* Ta(HBr)NBr<sub>2</sub>* → TaNBr<sub>2</sub>* + HBr* on the N-terminated ε-TaN(10-11) surface: r²SCAN+rVV10//rev-vdW-DF2 (remark: the same calculation in rev-vdW-DF2 missed its lab check; no saddle, as the path falls straight to the products) energy of the highest point on the proposed path relative to the adsorbed reactant 0.02 eV
* SiH3(NMe2) adsorbed on Ge(100)-(2×1), with one Cl on each dimer atom, 0.78 intact molecules per nm²: r²SCAN+rVV10 (remark: at best metastable, as a reacted form is lower in r2SCAN+rVV10) nearest nonbonded approach of adsorbate N to surface Cl 2.95 angstrom
* first intermediate in the aqueous oxidation of the Si-Ge bond of SiH2(OH)-GeH3 (a cluster model of SiGe) by peracetic acid, 3 further explicit waters, etchant at 1 mol/L, multistep oxidation; at this point: adduct: B3LYP-D4/C-PCM d(Si–Ge) for the bond to the leaving group 2.412 angstrom
* gas-phase reaction SiH3(NHtBu) → SiH3(NH2) + Me2C=CH2: ωB97M(2)//PBE0-D3(BJ) (remark: not checked against measurements) enthalpy change of the reaction at 298 K 65.4 kJ mol⁻¹
* a single Ru adatom at a close-packed step of Ta(110): transition-state theory on RPBE with PBEsol's prefactor (remark: the same calculation in r2SCAN+rVV10 missed its lab check on barriers) k<sub>terrace</sub> per path for hopping (T = 25 °C) 83 s⁻¹, k<sub>terrace</sub> per path for hopping (T = 100 °C) 9600 s⁻¹, k<sub>terrace</sub> per path for hopping (T = 250 °C) 2.2e+06 s⁻¹, k<sub>terrace</sub> per path for hopping (T = 400 °C) 4.4e+07 s⁻¹
* reaction Ti(CH3CH(CH3)O)2* + H* → Ti(CH3CH(CH3)O)* + CH3CH(CH3)OH* on Si-terminated C54-TiSi2(111): RPBE//rev-vdW-DF2 (remark: the saddle is only one stage's, and another may be higher; DFT didn't follow the whole path) activation energy E<sub>a</sub> (reference: reactants adsorbed separately) 1.10 eV
* α-cristobalite SiO2(101) with 4.9 single silanols per nm², O atom (in Cl3HfMgO; bonded to Hf and Mg) of the adsorbed product of the step Mg-O-H* + HfCl4 → Mg-O-HfCl3* + HCl (earlier: MgCp2 binds at O-H and loses Cp as CpH, then H2O replaces the grafted group's Cp with OH, releasing CpH), coverage 0.61 per nm²: PBEsol ΔSCF on r²SCAN+rVV10 geometries (remark: not checked against measurements; the product may have lower forms) XPS chemical shift of O 1s vs. O bonded to 2 H in H<sub>2</sub>O(g) -3.84 eV
* a-In-Ga-Zn-O (In:Ga:Zn = 10:1:1) containing an O_i defect, charge 0, as a peroxide ion, with O bonded to In at 2.29 Å, In at 2.37 Å, and O bonded to Zn at 2.07 Å, In at 2.18 Å, In at 2.30 Å: r2SCAN (remark: a learned potential made the glass) internuclear separation of the bonded O–O pair 1.521 angstrom, highest harmonic LVM wavenumber of the defect in a rigid host 821 cm⁻¹, average Bader charge of those O atoms -0.71 e
* monoclinic HfO2 [P21/c], In on Hf's site, charge -1: r2SCAN (remark: such values missed their lab check) initial-state ΔE<sub>B</sub>(O 1s), defective minus perfect crystal, for a single atom 2.1 Å from the defect centre (lower signed value of 2 site types there) -0.45 eV, initial-state O 1s core-level binding energy shift relative to the pristine crystal for an atom 2.1 Å from the defect center (higher value of 2 inequivalent site types at that distance) -0.39 eV, initial-state ΔE<sub>B</sub>(O 1s), defective minus perfect crystal, for a single atom 2.2 Å from the defect centre (lower signed value of 2 site types there) -0.47 eV, initial-state O 1s core-level binding energy shift relative to the pristine crystal for an atom 2.2 Å from the defect center (higher value of 2 inequivalent site types at that distance) -0.28 eV, initial-state ΔE<sub>B</sub>(O 1s), defective minus perfect crystal, for a single atom 2.3 Å from the defect centre (lower signed value of 2 site types there) -0.44 eV, initial-state O 1s core-level binding energy shift relative to the pristine crystal for an atom 2.3 Å from the defect center (higher value of 2 inequivalent site types at that distance) -0.28 eV
* amorphous In<sub>3</sub>GaZn<sub>2</sub>O<sub>8</sub> with an amorphous Al<sub>2</sub>O<sub>3</sub> overlayer, O vacancy (charge 0; 2.8 Å into the amorphous In3GaZn2O8 from the interface; nearest its centre are Zn at 1.5 Å, In at 2.2 Å and Zn at 2.4 Å) in a stack: PBEsol on HSE06 geometries (remark: atoms' shifts narrowly missed their lab check; one small model of the interface; includes a wider rearrangement of the stack) initial-state contribution to the defect-induced Zn 2p binding-energy shift of an atom 1.5 Å from the defect's center 0.79 eV, initial-state contribution to the defect-induced In 3d binding-energy shift of an atom 2.2 Å from the defect's center -0.25 eV, initial-state contribution to the defect-induced Zn 2p binding-energy shift of an atom 2.4 Å from the defect's center -0.18 eV, initial-state contribution to the defect-induced O 1s binding-energy shift of an atom 2.7 Å from the defect's center 0.12 eV, initial-state contribution to the defect-induced O 1s binding-energy shift of an atom 2.8 Å from the defect's center -0.41 eV, initial-state contribution to the defect-induced O 1s binding-energy shift of an atom 2.9 Å from the defect's center 0.21 eV
* gas-phase reaction GeH3(vinyl) → GeH2 + C2H4: ωB97M(2)//PBE0-D3(BJ) (remark: not checked against measurements) enthalpy change of the reaction at 298 K 141.8 kJ mol⁻¹
* gas-phase dissociative electron attachment e⁻ + AlCl2(OiPr) → AlCl(OiPr)⁻ + Cl: B2GP-PLYP-D3(BJ)//ωB97X-D3(BJ) (remark: not checked against measurements) thermochemical threshold E<sub>th</sub>(0 K) 3.09 eV
* gaseous Si(NEt2)(OMe)3, name: (diethylamino)trimethoxysilane: binary-encounter-Bethe (BEB) theory on Hartree-Fock orbitals with an ωB97M-V threshold (remark: not checked against measurements) 70 eV total electron ionisation (EI) cross-section 27.2 Å², 100 eV total electron ionisation (EI) cross-section 27.1 Å², 200 eV total electron ionisation (EI) cross-section 22.1 Å², 500 eV total electron ionisation (EI) cross-section 13.3 Å², 1000 eV total electron ionisation (EI) cross-section 8.10 Å²
* hafnium nitride [#225], random substitution of nitrogen by carbon, 5.8 defects per 100 lattice sites, i.e. 12% of the N sublattice, static lattice, directionally averaged: PBEsol + Kubo-Greenwood (remark: not checked against measurements) residual electrical resistivity 3.4 uOhm cm, residual electrical resistivity normalized by defect concentration 0.59 μΩ cm per % of sites
* wurtzite AlN co-doped with Ca (8.33% of cation sites) and Hf (8.33% of cation sites), (0001) film, biaxial strain ε = +2%, one quasi-random cation arrangement in an Al<sub>40</sub>Ca<sub>4</sub>Hf<sub>4</sub>N<sub>48</sub> cell: r2SCAN (remark: not checked against measurements) ε<sub>⊥</sub>(0) relative to c at fixed strain 9.12, clamped static relative permittivity along the c axis 11.62
* reaction Ru(Me-amd)2(CO)2* → Ru(Me-amd)(CO)2* + Me-amd* on Ru(10-11), Me-amd: N,N'-dimethylacetamidinate: optB88-vdW//rev-vdW-DF2 (remark: this method puts whole depositions too far uphill) reaction energy at infinite separation of the adsorbed species -1.12 eV
* gas-phase dissociation SiCl3(NHtBu)⁻ → SiCl3⁻ + NHtBu: ωB97M-V//ωB97X-D3(BJ) (remark: not checked against measurements) 0 K dissociation energy 1.72 eV
* B4 Os5 Sc2 [#55], structure optimized with r2SCAN, axes chosen so that b > a > c: PBEsol Sharvin conductance per unit area through the (111) plane 0.165 ×10¹⁵ S/m²
* oxygen vacancy near the Al<sub>2</sub>O<sub>3</sub>/Al<sub>0.25</sub>Ga<sub>0.75</sub>N(0001) interface, 2.9 Å deep in a-Al<sub>2</sub>O<sub>3</sub> on N-face Al<sub>0.25</sub>Ga<sub>0.75</sub>N (000-1), interface 2, 3 Al neighbours, Fermi level at the Al<sub>0.25</sub>Ga<sub>0.75</sub>N valence-band maximum, chemical potential from the O<sub>2</sub> molecule: HSE06 (remark: one site in one model; includes a wider rearrangement of the stack; a lower structure may be missing; not checked against measurements) ΔH<sub>f</sub> (q = +2) 1.78 eV
* amorphous Ta<sub>2</sub>O<sub>5</sub> with 4.7×10¹⁴ OH/cm², reaction O-[C4H12NSi]* + MoCl5 → O-MoCl4* + [C4H12NSi]Cl at a full inhibitor layer of bis(dimethylamino)dimethylsilane (bound by SiMe2(NMe2)2 + H* → SiC4H12N* + C2H7N; 3.1 per nm²), less one molecule per cell,, lateral cell area: 1.27 nm²: r²SCAN+rVV10 (remark: not checked against measurements; an unconfirmed saddle; one patch of a glass that a learned potential made; other bonds change too; the adsorbed precursor is ionized, so this holds only at about one per cell; the slab has a lower form) activation energy from the adsorbed state 1.71 eV
* interstitial B at the Σ3 (111)[1-10] symmetric tilt grain boundary in CsCl-type RuAl, one solute atom per 0.62 nm²: RPBE (remark: not checked against measurements; the fracture surfaces are metastable; the host has moments that may be an artifact) effect of solute on work of separation, per solute atom, Rice-Wang (positive = cohesion-enhancing, negative = embrittling), ground-state solute site on either fracture surface -1.59 eV
* silver [#225], freestanding [111]-oriented nanowire, 0.98 nm in diameter,, 31 atoms per unit cell, T = 300 K, transport along the wire axis: PBEsol + non-self-consistent spin-orbit coupling on rescaled r²SCAN geometries (remark: not checked against measurements) conductance in the ballistic limit (Fermi energy shifted by -0.2 eV) 3.37 G₀, conductance in the ballistic limit (Fermi energy shifted by -0.1 eV) 6.10 G₀, conductance in the ballistic limit (Fermi energy shifted by +0.1 eV) 4.79 G₀, conductance in the ballistic limit (Fermi energy shifted by +0.2 eV) 5.00 G₀
* zinc blende Si<sub>0.5</sub>Ge<sub>0.5</sub> [#216], P-Ga pair (P<sub>Ge</sub>–Ga<sub>Si</sub>), chemically ordered alloy, most stable configuration at every charge state: r2SCAN (remark: not checked against measurements) P<sub>min</sub> (q = 0), lowest principal value of the elastic dipole tensor P<sub>ij</sub> (P > 0 for expansion) -1.5 eV, median of the three elastic dipole tensor eigenvalues for the defect with charge 0 (positive when the crystal tends to expand) -1.5 eV, highest principal component of the elastic dipole tensor, P<sub>max</sub> (charge state 0, positive for expansion of the host) -1.2 eV
* gaseous RhOCl2, name: dichlorooxorhodium: ωB97X-D3(BJ) Rh–O separation 1.620 angstrom, center–ligand internuclear distance R(Rh–Cl) 2.182 angstrom, Cl–Rh–Cl angle 113 degrees, Cl–Rh–O angle 124 degrees
* gas-phase reaction SnCl3(NHiPr) → SnHCl3 + HN=CMe2: PBE0-D3(BJ) absolute wavenumber of the transition state's imaginary normal mode 804 cm⁻¹, breaking C-H bond length in the transition state 1.756 angstrom, breaking Sn-N bond length in the transition state 2.136 angstrom, internuclear distance of the partially formed Sn-H bond in the activated complex 1.876 angstrom
* hydrogen outdiffusion at the molybdenum (110) surface, H at 1.8 at./nm², from its strongest binding site 2.15 to 4.3 Å under the surface to its strongest up to 2.15 Å under it, uncorrected for tunneling: r²SCAN+rVV10 + harmonic transition-state theory on rescaled rev-vdW-DF2 geometries and vibrations common logarithm of the first-order rate constant (s⁻¹) at 200 °C 9.4, common logarithm of the first-order rate constant (s⁻¹) at 300 °C 10.1, common logarithm of the first-order rate constant (s⁻¹) at 400 °C 10.6
* single N-for-O substitution in amorphous-phase InGaZnO<sub>4</sub>: DD-PBE0 (remark: a learned potential made the glass; not checked against measurements, and a related check on crystals missed) O vacancy filling energy standard deviation across sites (½N<sub>2</sub> as the source, initial charge 0, final charge -1, Fermi energy at the CBM) 0.43 eV, O vacancy filling energy standard deviation across sites (½N<sub>2</sub> as the source, initial charge +2, final charge -1, Fermi energy at the CBM) 0.66 eV
* gaseous As(NMe2)3, name: tris(dimethylamino)arsine: binary-encounter-Bethe (BEB) theory on Hartree-Fock orbitals with an ωB97M-V threshold (remark: not checked against measurements) maximum total electron-impact ionization cross section 26.8 Å², E(σ<sub>max</sub>) for electron-impact ionization 74 eV
* a single O adatom on bare β-Si3N4(0001): transition-state theory on PBEsol with r²SCAN+rVV10's prefactor (remark: the same calculation in r2SCAN+rVV10 missed its lab check on barriers; the surface is metastable, as it has a lower form) surface-diffusion hop rate per path, lowest-barrier direction, 25 °C 7.2e-12 s⁻¹, surface-diffusion hop rate per path, lowest-barrier direction, 100 °C 5e-07 s⁻¹, surface-diffusion hop rate per path, lowest-barrier direction, 250 °C 0.17 s⁻¹, surface-diffusion hop rate per path, lowest-barrier direction, 400 °C 190 s⁻¹
* gas-phase dissociative ionization e⁻ + ScCp → Sc⁺ + Cp + 2 e⁻: ωB97M-V//ωB97X-D3(BJ) (remark: not checked against measurements) thermochemical threshold E<sub>th</sub>(0 K) 9.89 eV
* sodium chloride [#225], mode I cleavage on (111), interlayer spacing 1.62 Å at the cut, Na termination on one face and Cl on the other: r2SCAN (remark: on a k-mesh that may miss the band edges) calculated E<sub>g</sub> (rigid opening δ = 1.4 Å) 2.23 eV, calculated E<sub>g</sub> (rigid opening δ = 1.47 Å) 2.01 eV, calculated E<sub>g</sub> (rigid opening δ = 1.9 Å) 0.77 eV, calculated E<sub>g</sub> (rigid opening δ = 2.6 Å) 0.00 eV, calculated E<sub>g</sub> (rigid opening δ = 3.6 Å) 0.00 eV
* the gas-phase dissociative electron attachment e⁻ + CF3CH2I → CF3CHI⁻ + H, parent molecule: 1,1,1-trifluoro-2-iodoethane: B2GP-PLYP-D3(BJ)//ωB97X-D3(BJ) (remark: not checked against measurements) thermochemical threshold E<sub>th</sub>(0 K) 2.22 eV